Computed values

Within PBEsol, a (110) slab of Sr-La-Ag compound SrLa4Ag5 (#123) (5.3 Å thin film) (remark: doubtful: the cells may differ in a second way, such as a distortion that only some of them made, so their differences needn't come from the stated change) is found to have a work function φ of 2.78 eV. Within r2SCAN, ordered NbW0.5Mo0.5 (110) (#216) (4.5 Å thin film) is found to have a work function φ of 4.42 eV. Within LDA, a (11-20) slab of Ba-Ir-In compound BaIrIn2 (#160) (9.3 Å thin film) is found to have a work function φ of 3.00 eV. Within BEEF-vdW, a (100) slab of lanthanum manganese nitride La3Mn2N5 (#71) (7.2 Å thin film) (remark: not the ground state) is found to have a work function φ of 3.09 eV. A (110) thin film of Ba-Ca-Zn compound BaCaZn (thickness of about 11 Å, with substitution of the outermost Ba by Eu) was studied in HISS, where its work function φ equals 2.87 eV. A (10-10) thin film of palladium tin silicide Pd6Sn2Si (slab thickness of about 12 Å, surface indexed in the ordered cell) was studied in HISS+SOC, where its work function φ equals 4.68 eV. Within PBEsol, a (100) slab of Ca-Mg-Ga-Al compound CaMgGa2Al (#119) (8.5 Å thin film) is found to have a work function φ of 3.82 eV. Within r2SCAN, the (10-10) surface of Co2NiGa3 (P-3m1) (7.0 Å film) (remark: doubtful) is found to have a work function φ of 4.62 eV.